{"formula": "lanthanum copper oxide (La4Cu2O)", "sg": "I4/mmm, No. 139", "case": "(100) facet, 9.8 Å thick film", "xc": "HISS", "WF [eV]": 2.4}
{"formula": "Pt4Cu3 intermetallic", "sg": "I4/mmm, No. 139", "case": "(100) facet, 5.4 Å thick film", "xc": "GGA-PBEsol", "WF [eV]": 5.3}
{"formula": "CoNiCu intermetallic", "sg": "P4/nmm, No. 129", "case": "(100) facet, 4.9 Å thick film", "xc": "GGA-PBEsol", "WF [eV]": 4.5}
{"formula": "Rh3Ni2CuAl6 intermetallic", "sg": "C2/m, No. 12", "case": "(001) facet, 6.2 Å thick film", "xc": "HSE", "remark": "doubtful", "WF [eV]": 4.9}
{"formula": "VRu3 intermetallic", "sg": "P63/mmc, No. 194", "case": "(10-10) facet, 4.7 Å thick film", "xc": "r²SCAN", "WF [eV]": 4.8}
{"formula": "FePt2 intermetallic", "case": "slab cut parallel to the (10-10) plane, t ≈ 15 Å, outermost Fe atoms replaced with Mn", "xc": "r²SCAN", "WF [eV]": 4.4}
{"formula": "W2IrRh intermetallic", "case": "slab cut parallel to the (110) plane, t ≈ 8 Å, outermost Rh atoms replaced with Ni", "xc": "HSE", "WF [eV]": 4.6}
{"formula": "Mg5Pt2 intermetallic", "sg": "C2/c, No. 15", "case": "(001) facet, 11.2 Å thick film", "xc": "mTASK", "WF [eV]": 3.5}
{"formula": "CoPt3 intermetallic", "case": "slab cut parallel to the (111) plane, t ≈ 11 Å, outermost Co atoms replaced with Zn", "xc": "HSE", "remark": "doubtful", "WF [eV]": 5.1}
{"formula": "Ba4PdAu", "sg": "C2/c", "case": "(001) surface, 9.5 Å film", "xc": "HSE", "WF [eV]": 2.3}
{"formula": "Rh3Sn", "sg": "P63/mmc", "case": "(10-10) surface, 4.8 Å film", "xc": "GGA-PBEsol", "WF [eV]": 4.7}
{"formula": "Sn2AsTe", "sg": "R-3m, No. 166", "case": "(11-20) facet, 8.4 Å thick film", "xc": "r²SCAN", "WF [eV]": 4.7}
{"formula": "ytterbium nickel phosphide (YbNi4P2)", "sg": "P42/mnm, No. 136", "case": "(001) facet, 8.8 Å thick film", "xc": "r²SCAN-L", "WF [eV]": 4.1}
{"formula": "LaZnSi", "sg": "I41md", "case": "(110) surface, 7.5 Å film", "xc": "HSE", "WF [eV]": 3.4}
{"formula": "AgCu9", "sg": "P4/mmm", "case": "(101) surface, 5.1 Å film", "xc": "r²SCAN", "WF [eV]": 4.4}
{"formula": "nickel germanide (Ni3Ge2)", "sg": "R-3m, No. 166", "case": "(0001) facet, 6.1 Å thick film", "xc": "r²SCAN", "WF [eV]": 4.7}
{"formula": "PdNiCu4", "case": "(110) film, about 9 Å thick, with Ag for the outermost Cu", "xc": "HSE", "WF [eV]": 4.5}
{"formula": "PtPd4Cu4", "sg": "I4/mmm", "case": "(001) surface, 7.4 Å film", "xc": "HSEsol", "WF [eV]": 5.0}
{"formula": "Mn2Zn5 intermetallic", "case": "slab cut parallel to the (001) plane, ~10 Å thick ({11-23} of the parent hexagonal lattice), outermost Mn replaced by Fe", "xc": "GGA-PBEsol", "WF [eV]": 4.1}
{"formula": "Ti5VGa6 intermetallic", "sg": "Immm, No. 71", "case": "(001) facet, 17.5 Å thick film", "xc": "r²SCAN", "WF [eV]": 4.1}
{"formula": "HfZr2TiTe8", "sg": "P2/m", "case": "sheet, 2 layers", "xc": "rVV10", "WF [eV]": 5.0}
{"formula": "Pd4Au4Ag", "case": "(100) film, about 8 Å thick (on the ordered crystal's own axes)", "xc": "SCAN+rVV10", "WF [eV]": 5.3}
{"formula": "Co3Zn intermetallic", "sg": "R-3m, No. 166", "case": "(10-10) facet, 5.1 Å thick film", "xc": "HSE", "WF [eV]": 4.3}
{"formula": "zirconium tungsten silicide (Zr2WSi2)", "sg": "P4/mbm, No. 127", "case": "(100) facet, 10.0 Å thick film", "xc": "r²SCAN", "WF [eV]": 3.9}
{"formula": "IrRhZnSi", "sg": "F-43m", "case": "(110) surface, 4.2 Å film", "xc": "HSEsol", "WF [eV]": 5.0}
{"formula": "Ta4Co5 intermetallic", "case": "slab cut parallel to the (100) plane, around 12 Å thick, {110} surface in the parent cubic setting", "xc": "r²SCAN", "WF [eV]": 3.9}
{"formula": "calcium silver copper silicide (CaAgCuSi2)", "case": "slab cut parallel to the (100) plane, t ≈ 8 Å, outermost Ag atoms replaced with Cd", "xc": "HSE", "WF [eV]": 4.0}
{"formula": "nickel tin arsenide (Ni5SnAs2)", "sg": "Immm, No. 71", "case": "(001) facet, 11.1 Å thick film", "xc": "MS-PBEl", "WF [eV]": 4.9}
{"formula": "ZrNi2Ga intermetallic", "case": "slab cut parallel to the (110) plane, t ≈ 8 Å, outermost Ga atoms replaced with In", "xc": "GGA-PBEsol", "WF [eV]": 4.0}
{"formula": "BaSr8Ca4 intermetallic", "sg": "I4/m, No. 87", "case": "(100) facet, 7.4 Å thick film", "xc": "HSE03", "WF [eV]": 2.6}
{"formula": "Sc5Ir4Pd", "sg": "P4/mmm", "case": "(110) surface, 4.5 Å film", "xc": "BEEF-vdW", "WF [eV]": 3.9}
{"formula": "IrCu2", "sg": "P-3m1", "case": "(0001) surface, 6.3 Å film", "xc": "GGA-PBEsol", "WF [eV]": 5.2}